[DFT (PBEsol)] monoclinic AlNi₄Fe (C2/m): a-axis lattice constant = 8.291 Å, b = 2.555 Å, unit-cell parameter c = 6.759 Å, calculated density = 8.062 g/cm3, average nearest-neighbour interatomic distance = 2.451 Å, β (conventional cell) = 114.0 °
[HSE06 hybrid DFT] Mn7FePd6Ni2 (C2) (remark: not the ground state): near-Fermi-level density of states (DOS, window half-width ≈ 0.4 eV) = 0.229 states/eV per atom, near-E_F spin polarization = -8.25 %, largest atomic spin magnetic moment = 4.271 μB
[BLYP] PtSSe, two-dimensional (2D) nanosheet: theoretical widest band gap in the vicinity of the Fermi level = 1.456 eV, theoretical energy gap between occupied and unoccupied states = 1.456 eV
[DFT (PBEsol)] MnFeCoNi (I-4m2), Al substituting for Ni, 20% Al (remark: doubtful): near-Fermi-level density of states (DOS, window half-width ≈ 0.4 eV) = 1.280 states/eV per atom, near-E_F spin polarization = 12.29 %, net spin magnetic moment per cell = 19.07 μB, largest atomic spin magnetic moment = 2.183 μB
[r2SCAN+D3(BJ)] tetragonal Zn₅S₄Te(100) surface (I4̄), 8.7 Å thick: ionization potential (IP) = 5.9 eV
[vdW-DF-cx] orthorhombic NiRu₄(001) surface (Immm), 6.5 Å thick (remark: doubtful: it includes the strain energy of another functional's geometry): surface energy per unit area = 3.4 J/m2
[DFT (PBEsol)] orthorhombic InSc₃Mg(001) surface (Cmcm), 4.6 Å thick: surface energy per unit area = 1.2 J/m2
[HSE06 hybrid DFT] tetragonal Ni₄Co₃Mo(100) surface (I4/mmm), 5.2 Å thick: magnetization M = 1.2 μB/atom
[DFT (PBEsol)] cubic GaPtV₆ (Pm3̄), neutral vanadium vacancy, 32-atom cell, chemical potentials of the pure elements: formation energy E_f = 2.5 eV
[r2SCAN meta-GGA] Au8Sn (I4/mmm), Al substituting for Sn, 1 in 8: a-axis lattice constant = 8.949 Å, unit-cell parameter c = 4.051 Å, mean dopant–neighbour distance over the 12 closest atoms = 2.870 Å, per-atom volume change ΔV/V_0 = -0.504 %
[PBEsol+D3] monoclinic Hg₅ZnCd₂S₂Te₆ (Cm) (remark: doubtful: it includes the strain energy of another functional's geometry): heat of formation = -0.2 eV/atom
[HSE06 hybrid DFT] Zr3InN2 (P63/mmc), S substituting for N, 1 in 12: energy of substitution = 1.3 eV
[r2SCAN meta-GGA] Pt₄YGe, thin film exposing the (001) face, about 14 Å thick, orientation given in the ordered crystal's axes, with lutetium in place of the outermost yttrium: near-Fermi-level density of states (DOS, window half-width ≈ 0.2 eV) = 0.377 states/eV per atom
[DFT (PBEsol)] rhombohedral Cu₃Fr₃Sb₂ (R3̄m): volume per atom = 35 Å³ per atom
[SOGGA] monoclinic SnTiHf₂Te₂S₆ (Pm) (remark: doubtful: it includes the strain energy of another functional's geometry): mixing enthalpy with respect to P2/m Hf₂TiSnS₈ and P2/m Hf₂TiSnTe₈ = -4.792 meV atom⁻¹
[r2SCAN+rVV10] orthorhombic Zn₅Ni₂La (Immm): heat of formation = -0.3 eV/atom
[PET-MAD-S 1.6 (machine-learned potential)] orthorhombic SnAgTlFCl₅ (Imm2) (remark: doubtful: the cell and its end members may not have kept one structure): mixing enthalpy with respect to I4mm Tl₂SnFCl₅ and I4mm Ag₂SnFCl₅ = -0.216 meV atom⁻¹
[WC] tetragonal SrTe₂(100) surface (I4/mcm), 10.4 Å thick (remark: doubtful: it includes the strain energy of another functional's geometry): surface energy per unit area = 0.5 J/m2
[r2SCAN50] monoclinic Sn₃HfO₈ (Cm), In incorporated on the Sn sublattice (site 1 of 3), substituted fraction x = 1/9 (remark: doubtful: the cell isn't fully relaxed): theoretical widest band gap in the vicinity of the Fermi level = 6.349 eV, theoretical energy gap between occupied and unoccupied states = 6.349 eV, net spin magnetic moment per cell = 1 μB, largest atomic spin magnetic moment = 0.873 μB
[r2SCAN meta-GGA] baddeleyite (ZrO₂), (110) face, 3.6 Å thick: ionization potential (IP) = 6.7 eV
[r2SCAN+SOC] monoclinic NiPd₃Ge₄ (Pm), As incorporated on the Ge sublattice (next to 2 Ge, 2 Ni and 4 Pd), substituted fraction x = 1/16: near-Fermi-level density of states (DOS, window half-width ≈ 0.4 eV) = 0.307 states/eV per atom
[r2SCAN+rVV10] Na4UO5 (I4/m), (001) surface, 9.2 Å film: E_vac − E_CBM = 2.1 eV
[r2SCAN+D3(BJ)-ATM] KLiO (Cmce), (001) surface, 9.6 Å film: surface energy per unit area = 1.1 J/m2
[r2SCAN meta-GGA] orthorhombic CdSr₂PAs(100) surface (Cmc2₁), 8.7 Å thick: surface energy per unit area = 1.0 J/m2